Calculated properties

CuNi₂Sn [No. 225], (111) plane strained biaxially by -3%, remaining dimensions unchanged by HSE06 => average DOS within approximately ±0.2 eV of the Fermi level 0.345 states/eV per atom, average electron speed at the Fermi level 9.450 10⁵ m/s, E_strain 30.82 meV/atom, mean in-plane normal stress in the tension-positive convention -13.76 GPa
WTiS4 [P-6m2] by GFN1-xTB (tight binding) (remark: doubtful: it relaxed to a cell whose proportions differ from the given one's by over 8%) => V/N 16.9 Å3/atom
CuPbY [No. 194] by PBEsol => average DOS within approximately ±0.2 eV of the Fermi level 0.353 states/eV per atom
AuInNi₈Sn₂ [No. 156], at 4 GPa by PBEsol => average DOS within approximately ±0.4 eV of the Fermi level 0.845 states/eV per atom